DFT results

formula; space group; method; heat of formation [eV/atom]
Ti3Au3Zn3AlGa2; P-1; r2SCAN+D3(BJ)-ATM; -0.4